First-principles data

Zn_Ge in argutite (germanium(IV) oxide) (charge +1, spin 3/2, about C2h symmetry, nucleus: Ge with 6 O at 1.82 to 1.93 Å, 1.93 Å from the atom with the most spin, mean of 2 alike) was studied in DD-PBE0 on HSE06 geometries, where its quadrupole coupling eQVzz/h of ⁷³Ge equals 19.6 MHz and its net spin on the atom (in its Voronoi cell) equals -0.009 electrons.